Calculated properties

Si vacancy near the interface of coherently strained Si0.75Ge0.25 on a Si(001) substrate, 3.4 Å into the Si0.75Ge0.25 from interface 1, at a site bonded to 4 Si
functional: HSE06
remark: one site in one model; a metastable level; a nearby site is lower; a lower state of another sort isn't counted; this method missed its lab check
trap energy ET − Ev in Si0.75Ge0.25 band-edge reference, vertical transition 0 → -1: 0.71 eV
energy gained by relaxing the defect in charge state -1 from the geometry of charge state 0: 0.08 eV
trap energy ET − Ev in Si0.75Ge0.25 band-edge reference, vertical transition -1 → 0: 0.44 eV
energy gained by relaxing the defect in charge state 0 from the geometry of charge state -1: 0.19 eV
mass-weighted displacement ΔQ between charge states 0 and -1: 2.9 amu^½ Å

Si₂Ge≡Ge• centre near the SiO2/relaxed Si0.75Ge0.25(001) interface, 1.4 Å into the Si0.75Ge0.25 from interface 1
functional: HSE06
remark: one site in one model; this method failed its lab check on Si and SiC
trap energy ET − Ev in Si0.75Ge0.25 band-edge reference, vertical transition +1 → 0: 0.44 eV
energy gained by relaxing the defect in charge state 0 from the geometry of charge state +1: 0.28 eV
trap energy ET − Ev in Si0.75Ge0.25 band-edge reference, vertical transition 0 → +1: -0.20 eV
energy gained by relaxing the defect in charge state +1 from the geometry of charge state 0: 0.36 eV
mass-weighted displacement ΔQ between charge states +1 and 0: 4.0 amu^½ Å

interstitial H near the interface of HfO2/SiO2 on Si0.75Ge0.25(001) strained to Si, 6.6 Å into the Si0.75Ge0.25 from interface 4, the lower (001) face of Si0.75Ge0.25 against SiO2, bonded to 2 Si at charge +1, bonded to 1 Si at charge -1
functional: HSE06
remark: one site in one model; a metastable level; this method missed its lab check; includes rebonding
trap energy ET − Ev in Si0.75Ge0.25 band-edge reference, vertical transition -1 → 0: 0.13 eV
energy gained by relaxing the defect in charge state 0 from the geometry of charge state -1: 0.18 eV
mass-weighted displacement ΔQ between charge states 0 and -1: 6.4 amu^½ Å